* ZnBeGe2As4 (100) (I-4), 11.0 Å thick: HSE06 hybrid DFT ionization potential 5.44 eV
* Ag2PdF4, (010) film, about 9 Å thick (on the ordered crystal's own axes), with H for the outermost F: DFT (PBEsol) ionization potential 5.67 eV
* Sn2Ge3Se2Te3 (11-20) (R3m), 6.3 Å thick: HISS ionization potential 5.24 eV
* AlWO4 (110) (C2/m), 9.7 Å thick: HSE06 hybrid DFT ionization potential 6.08 eV
* PbMgSSe (11-20) (P-6m2), 4.0 Å thick: r2SCAN meta-GGA ionization potential 5.60 eV
* Cd2MgSe3 (110) (C2/m), 11.2 Å thick: DFT-LDA ionization potential 5.18 eV
* BaMgO2 (Pnma), (010) surface, 5.2 Å film: DFT-LDA ionization potential 3.56 eV
* W2Ta2O11 (R-3m), free-standing 2D crystal, layer count 1: DFT (PBEsol) ionization potential 8.85 eV
* MoCs2OCl5 (100) (I4mm), 10.7 Å thick: r2SCAN meta-GGA ionization potential 5.87 eV
* SnTiS3Se (Pm), free-standing 2D crystal, layer count 1: HISS (remark: doubtful: the step to a band edge, which was taken from another method's bands, may not hold here) ionization potential 6.82 eV
* InGa2As3 (C2221), (110) surface, 11.0 Å film: r2SCAN meta-GGA ionization potential 4.78 eV
* YZnPS (R-3m), sheet, 2 layers: HSE06+D3 ionization potential 6.72 eV
* In4P3Sb, slab model of the (11-20) surface, slab thickness ca. 11 Å, Miller indices {110} in the underlying cubic lattice, Bi substitution at the outermost Sb positions: HSE06 hybrid DFT ionization potential 5.06 eV
* BiAgSrSe3 (010) (P21/m), 10.4 Å thick: HSE06 hybrid DFT ionization potential 5.87 eV
* Hg2ZnO3 (Cmc21), (100) surface, 5.3 Å film: HISS ionization potential 6.55 eV
* HgPF6Br, free-standing 2D crystal: r2SCAN meta-GGA (remark: doubtful) ionization potential 10.21 eV
* InGeTe3, free-standing 2D crystal: PBEsol+D3(BJ) ionization potential 5.20 eV
* Pt2HfS3Se3 (Cm), free-standing 2D crystal, 3 layers thick: vdW-DF-C09 (remark: doubtful) ionization potential 5.62 eV
* AlInAsSb (100) (Pmn21), 6.5 Å thick: DFT (PBEsol) ionization potential 5.15 eV
* PtNiS4 (P2/m), sheet, 1 layer: N12-SX (remark: doubtful: this k-mesh is coarse for a metal) ionization potential 6.62 eV
* Zn2Cd3SSe4 (11-20) (R3m), 6.2 Å thick: r2SCAN meta-GGA ionization potential 5.95 eV
* Cd2In2O5 (R3m), (11-20) surface, 7.1 Å film: DFT-LDA ionization potential 6.08 eV
* BiCa4Te2I (100) (I4/mmm), 9.5 Å thick: DFT (PBEsol) ionization potential 3.94 eV
* yttrium niobate (YNbO4) (P2/c), (010) face, 16.2 Å thick: DFT (PBEsol) ionization potential 7.07 eV